DFT results

With HSE06, we obtain for NiO32Se8Te7 (P1, no. 1) a calculated direct gap Eg^dir of 3.73 eV.